Computed values

Q: What does HSE06 (relaxed in HSE06) give for F on O's site in amorphous InGaZnO4 (cooled at 270 K/ps) (at an O site originally bonded to Ga at 1.84 Å, Zn at 1.98 Å, Zn at 2.15 Å, In at 2.20 Å, Fermi level at the conduction band minimum, against ½F2 and ½O2) (remark: a learned potential made the glass; not checked against measurements; one site in one model)?
A: The E$_{f}$ (q = -1) is 0.41 eV.

Task: estimate the r2SCAN on r2SCAN+rVV10 geometries result for a surface O atom (bonded to Si, and to Al of the adsorbate; 0.4 Å below the adsorbate-free surface's top heavy atom) beside the adsorbed product of the step Al-O-H* + Hf(NMe2)4 → Al-O-Hf(NMe2)3* + HNMe2 (earlier: AlMe3 monomer binds at O-H and loses Me as CH4, then H2O replaces the grafted group's Me with OH, releasing CH4 (twice)) on α-cristobalite SiO$_{2}$(101) slab with single (Q3) silanols at a coverage of 4.9 nm⁻² (surface coverage 0.61 nm⁻²) (remark: the product may have lower forms).
Answer: ground-state Bader charge of O -1.62 e and final-state Bader charge of O, including the core-hole charge -0.89 e